When I4 Na1 Y1 [No. 10] is calculated with r2SCAN meta-GGA, the energy separation between the highest and second-highest valence bands at the VBM k-point is 0.29 eV, the minimum interband spacing to the next-higher band over near-edge electron states is 1.14 eV, the smallest separation ΔE_min to the next band for near-edge hole states is 0.01 eV, the abs(E_c↑ − E_c↓) is 0.00 eV, the magnitude of the exchange splitting of the valence band edge is 0.00 eV and the electron effective mass averaged in the layer plane from r2SCAN is 0.69 m0.

We ran r2SCAN meta-GGA on In1 K1 O6 Se2 [No. 147] and found that its magnetization M is 0.0 Bohr magnetons per atom.

When Br4 F3 Ga1 Ge2 [No. 187] is calculated with rev-vdW-DF2, the density ρ is 4.02 g/cc and the formation energy ΔE_cp relative to the most competing phases is 201 meV/atom.

When Br4 Pt1 Tl2 [No. 139] is calculated with rev-vdW-DF2, the density ρ is 6.45 g/cc and the formation energy ΔE_cp relative to the most competing phases is 53 meV/atom.

When NaBaHI [P4/nmm] is calculated with r²SCAN+rVV10, the magnetization M is 0.0 Bohr magnetons per atom.

When Bi1 Pt1 Sr2 [No. 139] is calculated with r²SCAN+rVV10, the magnetization M is 0.0 Bohr magnetons per atom.

We ran r²SCAN+rVV10 on Ge1 K1 La1 S4 [No. 4] and found that its density ρ is 3.43 g/cc, its formation energy ΔE_cp relative to the most competing phases is -27 meV/atom and its cohesive energy is 4.60 eV atom⁻¹.

When Ca1 S2 Sn1 [No. 141] is calculated with r²SCAN, of the electrons alone, at long wavelengths, the Δn is 1.226 and the n is 3.630.